First-principles data

Within DFT-HSE06, palladium substituting for titanium in rutile (O$_2$Ti) (charge +1, spin 1/2, about C1 symmetry, nucleus: Ti with 6 O at 1.89 to 2.04 Å, 4.57 Å from the atom with the most spin) (remark: hardly checked against measurements for such a metal; a lower, rearranged state exists) is found to have a principal value of A(⁴⁷Ti) with the smallest magnitude of -0.23 MHz, a ⁴⁷Ti principal hyperfine coupling constant (intermediate in magnitude) of -0.23 MHz, a largest-magnitude principal value of the ⁴⁷Ti hyperfine tensor of -0.64 MHz and a core contribution to A$_{iso}$(⁴⁷Ti) of -0.03 MHz. A complex of aluminum substituting for gallium and titanium substituting for gallium in β-Ga$_2$O$_3$ (charge 0, spin 1/2, on the Ga site with 6 O at a mean 2.00 Å and the Ga site with 6 O at a mean 2.00 Å, about C1 symmetry, nucleus: Ti with 6 O at 1.96 to 2.15 Å, part of the defect and with the most spin) was studied in DFT-HSE06 (remark: transition-metal guests' couplings missed their lab check; much of the isotropic part may be the PAW potential's error; the orbital term is left out, and may be large), where its principal value of A(⁴⁷Ti) with the smallest magnitude equals 15.4 MHz, its ⁴⁷Ti principal hyperfine coupling constant (intermediate in magnitude) equals 27.8 MHz, its largest-magnitude principal value of the ⁴⁷Ti hyperfine tensor equals 73.2 MHz and its core contribution to A$_{iso}$(⁴⁷Ti) equals 60.8 MHz. Within DFT-HSE06, a complex of titanium substituting for hafnium and an interstitial lithium atom in m-HfO$_2$ (charge -1, spin 1, about C1 symmetry, nucleus: Ti with 7 O at 2.09 to 2.38 Å and 1 Li at 2.31 Å, part of the defect and with the most spin) (remark: transition-metal guests' couplings missed their lab check; much of the isotropic part may be the PAW potential's error; the orbital term is left out, and may be large) is found to have a principal value of A(⁴⁷Ti) with the smallest magnitude of 32.6 MHz, a ⁴⁷Ti principal hyperfine coupling constant (intermediate in magnitude) of 40.1 MHz, a largest-magnitude principal value of the ⁴⁷Ti hyperfine tensor of 45.0 MHz and a core contribution to A$_{iso}$(⁴⁷Ti) of 48.9 MHz.